DFT results

Within MEAM (force field), Co1 Mn1 in P-6m2 (-1.5% uniaxial strain along [0001]) is found to have an energy relative to the unstrained cell of 1.522 meV/atom and a uniaxial stress, positive in tension of -2.825 GPa.
Ge3Si in C2/m (+1.6% biaxial strain in the (100) plane) was studied in r²SCAN, where its energy relative to the unstrained cell equals 6.798 meV/atom and its mean in-plane stress, positive in tension equals 2.881 GPa.
Within rigid-ion Morse (force field), Ge1 Mg1 O4 Zn1 in I2<sub>1</sub>2<sub>1</sub>2<sub>1</sub> (+2.4% uniaxial strain along [010], other dimensions held) is found to have an energy relative to the unstrained cell of 2.719 meV/atom and a uniaxial stress, positive in tension of 2.990 GPa.
Within PET-OMat-S (machine-learned potential), C2 Cr1 Mo1 in P6<sub>3</sub>/mmc (+1% biaxial strain in the (0001) plane) is found to have an energy relative to the unstrained cell of 3.525 meV/atom and a mean in-plane stress, positive in tension of 5.808 GPa.
Cu2TlTe2 in I4/mmm (+0.5% biaxial strain in the (001) plane) was studied in PET-MAD-S 1.6 (machine-learned potential), where its energy relative to the unstrained cell equals 0.178 meV/atom and its mean in-plane stress, positive in tension equals 0.228 GPa.
A two-dimensional (2D) nanosheet of Mo1 S2 Se2 W1 (+3.2% biaxial strain in its plane) was studied in GGA-PBE, where its energy relative to the unstrained cell equals 27.84 meV/atom and its mean in-plane stress, positive in tension equals 4.285 N/m.
Within GGA-PBE, double perovskite ScPb<sub>2</sub>SbO<sub>6</sub> (-1% biaxial strain in the (111) plane) (remark: doubtful: the cells may differ in a second way, such as a distortion that only some of them made, so their differences needn't come from the stated change) is found to have an energy relative to the unstrained cell of 1.058 meV/atom and a mean in-plane stress, positive in tension of -2.573 GPa.
Within GGA-PBEsol, Al5 Ga1 Sb6 in Pm (+3.38% shear strain between [010] and [100]) is found to have an energy relative to the unstrained cell of 3.283 meV/atom and a shear stress of 1.065 GPa.
Within optB88-vdW, 1T-hafnium(IV) selenide in P-3m1 (-1.5% biaxial strain in the (0001) plane) is found to have an energy relative to the unstrained cell of 5.095 meV/atom and a mean in-plane stress, positive in tension of -2.165 GPa.
Within PBE+D3(BJ), B2 N1 P1 in Cm (+2.4% uniaxial strain along [001]) is found to have an energy relative to the unstrained cell of 6.853 meV/atom and a uniaxial stress, positive in tension of 9.858 GPa.
Within PET-OMAD-S (machine-learned potential), Ta<sub>3</sub>AlC<sub>2</sub> MAX phase (-1% biaxial strain in the (0001) plane) is found to have an energy relative to the unstrained cell of 2.953 meV/atom and a mean in-plane stress, positive in tension of -3.755 GPa.
Within SevenNet-l3i5 (machine-learned potential), Hf2 O9 Sr3 Zr1 in P4/mmm (-1.5% biaxial strain in the (001) plane) is found to have an energy relative to the unstrained cell of 7.870 meV/atom and a mean in-plane stress, positive in tension of -6.031 GPa.